Simulation summary

Task: estimate the HSE06 ΔSCF on r2SCAN geometries result for a Zn atom (with a share of the trapped electrons; neighbours O at 1.91, 1.97 and 2.25 Å; nearest metal Zn at 2.49 Å; 4.9 Å from the defect) at interstitial H (charge -1; as a hydroxyl; nearest metals Zn at 2.5 Å, Zn at 2.5 Å, Zn at 2.8 Å, Zn at 2.9 Å and Ga at 3.0 Å) in amorphous GaZnO_x (Ga/Zn = 1/5) (remark: not checked against measurements; a learned potential made the glass; metals trap two of the electrons, and in HSE06 such forms are almost never as stable as charge +1; includes a lasting rearrangement of the glass; without the cell's charged background, about 0.2 eV higher per unit of positive charge).
Answer: Zn 2p core-level shift (CLS) from the mean Zn binding energy in the pristine film 0.17 eV

Task: estimate the HSE06 ΔSCF on r2SCAN geometries result for a Zn atom (neighbours O at 1.93, 2.18 and 2.36 Å; H at 1.53 Å; nearest metal Zn at 2.83 Å; 1.53 Å from the defect) at an O vacancy holding two H (charge 0; as two H on metals; the missing O was bonded to 1 Ga and 3 Zn; nearest metals Ga at 1.8 Å, Zn at 2.1 Å, Zn at 2.2 Å, Zn at 3.1 Å and Zn at 3.2 Å) in amorphous GaZnO_x (Ga/Zn = 1/2) (remark: not checked against measurements; a learned potential made the glass; includes a lasting rearrangement of the glass).
Answer: Zn 2p core-level shift (CLS) from the mean Zn binding energy in the pristine film 0.59 eV

Q: What does LAK ΔSCF on r2SCAN geometries give for a Zn atom (neighbours O at 1.91, 2.01 and 2.06 Å; H at 1.64 Å; nearest metal Zn at 2.87 Å; 1.64 Å from the defect) at an O vacancy holding one H (charge -1; as H on metal; the missing O was bonded to 2 Ga and 1 Zn; nearest metals Ga at 1.4 Å, Ga at 2.0 Å, Zn at 2.0 Å, Ga at 3.3 Å and Ga at 3.5 Å) in amorphous GaZnO_x (Ga/Zn = 1/1) (remark: not checked against measurements; a learned potential made the glass; metals trap two of the electrons; includes a lasting rearrangement of the glass; without the cell's charged background, about 0.2 eV higher per unit of positive charge)?
A: The Zn 2p core-level shift (CLS) from the mean Zn binding energy in the pristine film is 0.15 eV.

Task: estimate the HSE06 ΔSCF on r2SCAN geometries result for a Zn atom (neighbours O at 1.86, 1.93, 2.05 and 2.08 Å; nearest metal In at 2.84 Å; 2.71 Å from the defect) at an O vacancy (charge +2; the missing O was bonded to 2 Ga and 2 Zn; nearest metals Ga at 1.7 Å, Zn at 2.1 Å, Ga at 2.5 Å, Zn at 2.7 Å and Ga at 3.1 Å) in amorphous InGaZnO4 with a low mass density of 4.75 g cm⁻³ (remark: not checked against measurements; a learned potential made the glass; includes a lasting rearrangement of the glass; without the cell's charged background, about 0.2 eV higher per unit of positive charge).
Answer: Zn 2p core-level shift (CLS) from the mean Zn binding energy in the pristine film 0.27 eV

Q: What does LAK ΔSCF on r2SCAN geometries give for a Zn atom (neighbours O at 1.92, 1.95 and 1.98 Å; H at 1.76 Å; nearest metal Zn at 2.73 Å; 1.76 Å from the defect) at an O vacancy holding one H (charge +1; as H on metal; the missing O was bonded to 4 Zn; nearest metals Zn at 1.9 Å, Zn at 2.0 Å, Zn at 2.0 Å, Zn at 2.6 Å and In at 3.0 Å) in amorphous InZnO_x (In/Zn = 1/5) (remark: not checked against measurements; a learned potential made the glass; without the cell's charged background, about 0.2 eV higher per unit of positive charge)?
A: The Zn 2p core-level shift (CLS) from the mean Zn binding energy in the pristine film is 0.34 eV.

Task: estimate the LAK ΔSCF on r2SCAN geometries result for a Zn atom (neighbours O at 1.94, 1.94 and 1.98 Å; H at 1.62 Å; nearest metal Zn at 2.85 Å; 1.62 Å from the defect) at an O vacancy holding one H (charge -1; as H on metal; the missing O was bonded to 2 In and 2 Zn; nearest metals In at 1.7 Å, In at 2.0 Å, Zn at 2.3 Å, Zn at 2.9 Å and Ga at 3.6 Å) in amorphous 5:1:3 indium-gallium-zinc oxide (remark: not checked against measurements; a learned potential made the glass; it may ionize in a larger cell; metals trap two of the electrons, and in HSE06 such forms are almost never as stable as charge +1; without the cell's charged background, about 0.2 eV higher per unit of positive charge).
Answer: Zn 2p core-level shift (CLS) from the mean Zn binding energy in the pristine film 0.09 eV

Q: What does HSE06 ΔSCF on r2SCAN geometries give for a Zn atom (with a share of the trapped electrons; neighbours O at 1.96, 1.99 and 2.08 Å; nearest metal In at 2.82 Å; 4.08 Å from the defect) at interstitial H (charge -1; as a hydroxyl; nearest metals Zn at 2.5 Å, In at 2.5 Å, Zn at 2.5 Å, In at 2.9 Å and Zn at 3.1 Å) in amorphous InZnO_x (In/Zn = 2/1) (remark: not checked against measurements; a learned potential made the glass; it may ionize in a larger cell; metals trap two of the electrons, and in HSE06 such forms are almost never as stable as charge +1; without the cell's charged background, about 0.2 eV higher per unit of positive charge)?
A: The Zn 2p core-level shift (CLS) from the mean Zn binding energy in the pristine film is -0.15 eV.